DFT results

According to LAK on r2SCAN geometries, an H atom (neighbours Zn at 1.63 Å (which has 3 O), Zn at 1.68 Å (4 O); nearest O at 2.54 and 2.59 Å) at interstitial H (charge -1; as H on metal; nearest metals Zn at 1.6 Å, Zn at 1.7 Å, In at 3.2 Å, In at 3.2 Å and Ga at 3.3 Å) in amorphous InGaZnO4 (remark: such values missed their lab check, which had only other elements; a learned potential made the glass; usually not the lowest form at this charge) has a C_Q(²H) of 0.073 MHz and a quadrupole asymmetry parameter η of 0.33.